First-principles data

BiScSe<sub>2</sub>Te [R3m] by DFT-PBE => mean electron mass 1.07 electron masses
InGa<sub>2</sub>AlP<sub>4</sub> [Pm] by DFT-PBE => mean electron mass 0.12 electron masses
In<sub>2</sub>PBr [P-6m2] by DFT (LDA) (remark: doubtful) => mean electron mass 0.51 electron masses
Pb<sub>2</sub>ZrTiO<sub>6</sub> [Pmm2], shear strain of +3.38% between the [100] and [001] directions by DFT (LDA) (remark: doubtful) => mean electron mass 0.87 electron masses
Mg<sub>5</sub>Se<sub>2</sub>Te<sub>3</sub> [Cm] by DFT-PBE => mean electron mass 0.18 electron masses
ScH<sub>2</sub>F [P4/mmm] by optB88-vdW => mean electron mass 0.99 electron masses
La<sub>2</sub>ScAlO<sub>6</sub> [I4/m], under biaxial strain of +3% in the (001) plane by DFT-PBE => mean electron mass 0.77 electron masses
CaCdF<sub>4</sub> [R-3m], +2.25% (10-10) biaxial strain, out-of-plane dimension fixed by DFT (LDA) => mean electron mass 0.54 electron masses
ScYAl<sub>2</sub>O<sub>6</sub> [P-3m1], at a pressure of 10 GPa by DFT (LDA) (remark: doubtful) => mean electron mass 1.08 electron masses
HfSi<sub>4</sub>C<sub>5</sub> [I-4] by GLLB-SC => mean electron mass 0.91 electron masses
K<sub>3</sub>VO<sub>4</sub> [I-42m] by DFT-r2SCAN (remark: doubtful) => mean electron mass 0.90 electron masses
BaTiS3 [P3m1] by optB88-vdW => mean electron mass 0.96 electron masses
Ga<sub>2</sub>TeSe [P-6m2] by r2SCAN+D3(BJ) => mean electron mass 0.14 electron masses
ScGaO<sub>3</sub> [R32] by DFT (LDA) => mean electron mass 0.42 electron masses
GeHf<sub>5</sub>N<sub>8</sub> [Pm] by vdW-DF2 (remark: doubtful) => mean electron mass 0.43 electron masses
Sc2InBN4 [R-3m] by DFT-PBE => mean electron mass 0.60 electron masses